PBEsol predicts that Pca2_1 HfO2:(Y,Ti) with 12.5% Y and 6.25% Ti on the cation sublattice and 3.12% charge-compensating V_O on the O sublattice (stress-free, one Hf26Y4Ti2O62 SQS, monodomain, 1 = long axis, 3 = polarization direction with fluorite as the nonpolar reference) (remark: not checked against measurements; the polar phase is strongly distorted) has an elastic constant C44 of 73 GPa, an elastic constant C55 of 66 GPa and an elastic constant C66 of 89 GPa.

r2SCAN+rVV10 predicts that Pca2_1 HfO2:Si with 6.25% Si on the cation sublattice and 3.12% uncompensated O vacancies on the O sublattice (stress-free boundary conditions, one quasirandom Hf30Si2O62 simulation cell, whole-cell polarization switching that swaps polar and spacer layers) (remark: this method missed its lab check; real films switch at far lower fields) has an intrinsic coercive field from the path's steepest slope (forward) of 18.7 MV/cm and an intrinsic coercive field from the path's steepest slope (backward) of 5.4 MV/cm.